| Compound | Space group | Case | Functional | Remark | Result |
|---|---|---|---|---|---|
| HfSnGeSiO8 | I-4 | (1,1) superlattice | GGA-PBEsol | doubtful | orientationally averaged effective hole mass (harmonic average) 1.289 m₀ |
| BiSbSe3 | Cc | - | RPBE | - | orientationally averaged effective hole mass (harmonic average) 0.707 m₀ |
| matlockite-type BaFBr | P4/nmm | - | GGA-PBEsol | - | orientationally averaged effective hole mass (harmonic average) 1.027 m₀; highest Gamma-point phonon wavenumber of the calculated cell 262.4 1/cm |
| ordered HfGe0.5Si0.5O4 | I-4 | - | GGA-PBE | doubtful | orientationally averaged effective hole mass (harmonic average) 1.497 m₀ |
| LiBiTiSnO6 | R3 | 1 + 1 superlattice | GGA-PBEsol | - | orientationally averaged effective hole mass (harmonic average) 1.386 m₀; highest Gamma-point phonon wavenumber of the calculated cell 742.0 1/cm |
| ordered Cd0.5Mg0.25Zn0.25Te | P2221 | (2,2) superlattice | GGA-PBE | - | orientationally averaged effective hole mass (harmonic average) 0.227 m₀ |
| InGaAl2P4 | Pm | 1 + 1 superlattice | PBE+D3 | - | orientationally averaged effective hole mass (harmonic average) 0.340 m₀ |
| ZrBr4 | P2/c | - | PBE+D3(BJ) | doubtful | orientationally averaged effective hole mass (harmonic average) 1.172 m₀ |
| ordered Ge0.5Si0.5O2 | P21 | - | RPBE | - | orientationally averaged effective hole mass (harmonic average) 2.857 m₀ |
| ordered MoTe0.5S0.5Se | R3m | (1,1) superlattice | r2SCAN+rVV10 | - | orientationally averaged effective hole mass (harmonic average) 0.912 m₀ |
| ZrSnS3Te | P1 | (1,1) superlattice | r²SCAN | doubtful | orientationally averaged effective hole mass (harmonic average) 1.485 m₀ |
| ordered ZnS0.5Se0.5 | P-4m2 | - | GGA-PBE | - | orientationally averaged effective hole mass (harmonic average) 0.296 m₀ |
| ordered Mg0.5Zn0.25Cd0.25O | P-4m2 | (1,1) superlattice | GGA-PBEsol | doubtful | orientationally averaged effective hole mass (harmonic average) 0.696 m₀ |
| ferroelectric LiNbO3 | R3c | - | GGA-PBEsol | - | orientationally averaged effective hole mass (harmonic average) 1.858 m₀ |
| GaAlSb2 | Cm | - | GGA-PBEsol | - | orientationally averaged effective hole mass (harmonic average) 0.101 m₀ |
| SnGe3Te2Se2 | Pm | - | SCAN | - | orientationally averaged effective hole mass (harmonic average) 0.408 m₀ |
| Tl2TeCl6 | Fm-3m | - | GGA-PBE | - | orientationally averaged effective hole mass (harmonic average) 5.697 m₀ |
| ordered Mo0.5W0.5S0.5Se1.5 | P3m1 | (1,1) superlattice | r2SCAN+rVV10 | - | orientationally averaged effective hole mass (harmonic average) 0.769 m₀ |
| CdMgZn2Se2S2 | P3m1 | 2 + 2 superlattice | GGA-PBEsol | - | orientationally averaged effective hole mass (harmonic average) 0.347 m₀; polycrystalline shear modulus in the Voigt-Reuss-Hill approximation 21.46 GPa; E_VRH 57.63 GPa; stiffness matrix element C11 89.79 GPa; stiffness matrix element C12 47.80 GPa; stiffness matrix element C13 41.03 GPa |
| LaScTa2O8 | Cm | - | r2SCAN+D3(BJ)-ATM | - | orientationally averaged effective hole mass (harmonic average) 4.199 m₀ |
| LiCuClBr | Pm | 1 + 1 superlattice | PBE+D3 | doubtful | orientationally averaged effective hole mass (harmonic average) 1.133 m₀ |
| B2AsSb | R3m | - | GGA-PBEsol | - | orientationally averaged effective hole mass (harmonic average) 0.222 m₀ |
| CsLuSeS | P2/m | (1,1) superlattice | BLYP | - | orientationally averaged effective hole mass (harmonic average) 0.491 m₀ |
| ordered Mg0.5Zn0.5SnSe2 | Pm | (1,1) superlattice | GGA-PBE | - | orientationally averaged effective hole mass (harmonic average) 0.499 m₀ |